First-principles data

a-InGaZnO4, Zn atom (neighbours O at 1.98, 2.00 and 2.00 Å; H at 1.66 Å; nearest metal Zn at 2.66 Å; 1.66 Å from the defect) at an O vacancy holding two H (charge +2; as one H on metal and a hydroxyl; the missing O was bonded to 1 Ga and 3 Zn; nearest metals Zn at 1.8 Å, Zn at 1.9 Å, Zn at 2.7 Å, Ga at 3.1 Å and In at 3.4 Å) by r2SCAN ΔSCF (remark: not checked against measurements; a learned potential made the glass; without the cell's charged background, about 0.2 eV higher per unit of positive charge) -> Zn 2p core-level binding energy shift relative to the Zn average in the defect-free film 0.44 eV